{"formula": "Pb₂Se₅Sn₄Te", "sg": "C2", "xc": "r2SCAN", "remark": "doubtful: the cells may differ in a second way, such as a distortion that only some of them made, so their differences needn't come from the stated change", "ΔE_mix vs. Immm PbSn₂Te₃ and Immm PbSn₂Se₃ [meV/atom]": 5.247}